## BiAg3O3 [I41], interstitial H atom (H_i), equilibrated with the crystal's decomposition phases
r2SCAN with HSE06 band edges results
remark: further charges may be stable
formation energy with Fermi level in mid gap: 1.17 eV

## WTi3 [Fm-3m], P at infinite dilution
r2SCAN results
remark: it replaces W; with a chemical potential of -0.11 eV for the replaced atom
heat of solution from its element: -2.61 eV

## AlMg2AgS4 [I-42m], (110)-oriented surface, top layer S, then 2 Mg, from the bulk band edges
HSE06 results
electron affinity: 3.20 eV

## zinc hexafluorotitanate (ZnTiF6) [R-3], Ta-for-Ti substitution (Ta_Ti)
r2SCAN with HSE06 band edges results
remark: further charges may be stable; Its formation energy is below zero at every Fermi level, so either the crystal takes up this defect in bulk, or a competing phase that would limit it isn't listed
zero phonon line (hole capture at charge 0): 4.91 eV
relaxation energy (hole capture at charge 0): 1.14 eV
mean phonon energy (hole capture at charge 0): 66 meV
lower bound on the Huang Rhys factor (hole capture at charge 0): 17.3
classical barrier to nonradiative capture (hole capture at charge 0): 3.10 eV
emission peak if radiative (hole capture at charge 0): 3.76 eV

## beta-gallium(III) oxide [C2/m], complex of interstitial O and interstitial O (O_i–O_i)
r2SCAN results
transition level above valence band (+2/0): 0.44 eV
transition level above valence band (0/-2): 1.93 eV

## ZnK4As2 [R-3m], Li-for-Zn substitution (Li_Zn)
HSE06 results
remark: further charges may be stable
transition level above valence band (0/-1): 0.68 eV
transition level below conduction band (0/-1): 0.75 eV

## enargite (Cu3AsS4), Cu vacancy (V_Cu), lattice site 2a (0 0.16 0), growth environment most favourable for its incorporation
r2SCAN with HSE06 band edges results
remark: further charges may be stable
formation energy with Fermi level in mid gap: 0.05 eV

## rutile stannic oxide, interstitial P diffusion, +3 charge state
r2SCAN results
remark: At the lowest form or the saddle a carrier is only weakly bound, and spreads over much of the supercell; this method missed its lab check
migration barrier (along [0 0 1]): 1.76 eV

## UHSe2 [R3m]
r2SCAN+rVV10 results
theoretical layer band gap: 0.25 eV
theoretical layer least direct gap within one spin: 0.49 eV
theoretical layer band gap with spin-orbit coupling: 0.00 eV

## InCuNiTi [F-43m], (111)-oriented surface, top layer half a layer of Cu, then In
r2SCAN results
work function: 3.94 eV

## skutterudite IrP3 [Im-3], (310) surface, ending in P (out of 3 P) over 2 Ir, from the bulk band edges
r2SCAN results
electron affinity: 3.96 eV

## Ir2Ni3 [R-3m], (10-11)-oriented surface, top layer Ni, then Ir
r2SCAN results
work function: 4.88 eV

## germanium (Ge), complex of substitutional Al and substitutional N (Al_Ge–N_Ge)
HSE06 results
metastable transition level above valence band (0/-1): 0.56 eV
metastable transition level below conduction band (0/-1): 0.19 eV
metastable transition level above valence band (-1/-2): 0.51 eV
metastable transition level below conduction band (-1/-2): 0.24 eV

## CdHgSeS [R3m], F-for-Se substitution (F_Se)
HSE06 results
transition level above valence band (+1/0): 0.69 eV
transition level below conduction band (+1/0): 0.00 eV

## PdAg2F4 [I4/mmm], (101)-oriented surface, top layer AgF2, then Pd
r2SCAN results
tensile surface stress averaged over directions: 0.4 N/m

## In2CaBa2P4 [C2/m], (010)-oriented surface, top layer In2CaBa2P4, then In2CaBa2P4
r2SCAN+rVV10 results
filled surface states above valence top: 0.18 eV
empty surface states below conduction bottom: 0.40 eV
tensile surface stress averaged over directions: 0.9 N/m

## AlRhY4 [F-43m], (110)-oriented surface, top layer Al, then Y6Rh2Al2
r2SCAN results
work function: 3.29 eV

## OsRuK2P2 [P-4m2]
r2SCAN+rVV10 results
states at Fermi level with spin-orbit coupling: 0.35 per eV per atom
cohesive energy with spin-orbit coupling: 4.47 eV/atom

## AgSrTeF [P4/nmm], (102)-oriented surface, top layer AgF, then Te
r2SCAN results
outer atoms move out from slab middle (Ag): -0.56 Å
outer atoms move out from slab middle (F): -0.17 Å

## Ni3Sn-type LaAl3 [P63/mmc], (10-10) surface, ending in La over Al
r2SCAN results
work function: 2.80 eV

## Fe3CaO5 [Cmcm], (001)-oriented surface, top layer O, then Fe, from the bulk band edges
HSE06 results
ionization energy: 5.63 eV

## Ca4NS [P2/m]
r2SCAN+rVV10 results
layer thickness between outermost nuclei: 2.98 Å
layer spacing in the crystal: 6.39 Å
shortest contact between layers: 4.08 Å

## EuCuGa3 [I4mm]
r2SCAN results
nearest neighbours (Cu–Ga): 2.40 Å
nearest neighbours (Eu–Ga): 3.17 Å

## BeGeN2 [Pna21], (010) surface, ending in BeGeN2 over BeGeN2, from the bulk band edges
HSE06 results
electron affinity: 1.85 eV